First-principles data

PBEsol+U run on monoclinic Cu2InAlO4 (space group C2/m, No. 12) finished: computed Eg^dir = 1.728 eV
HSEsol run on monoclinic Ge5HfN8 (space group Pm, No. 6) finished: computed Eg^dir = 2.742 eV
mBJ run on SnAl2SiO6 (space group R3), on the lattice of SnAl2GeO6 finished: computed Eg^dir = 3.023 eV
DFT (PBEsol) run on hexagonal Y2InGaO6 (space group P-6m2, No. 187) finished: computed Eg^dir = 2.636 eV